Computed values

Zr₂AuCd (space group P4mm)
functional: rSCAN
remark: doubtful: it includes the strain energy of another functional's geometry
formation energy: -0.35 eV per atom

CdLa2SiO6 (space group R-3)
functional: r2SCAN
lowest optical phonon at the zone centre (negative if imaginary): 89.14 cm⁻¹

CaLaS₂ (space group P4/mmm)
functional: PBEsol
formation energy: -2.18 eV per atom

Ti4N3O (space group Cmmm)
functional: HSE03+SOC
density of states within about 0.2 eV of the Fermi level: 0.314 states/eV per atom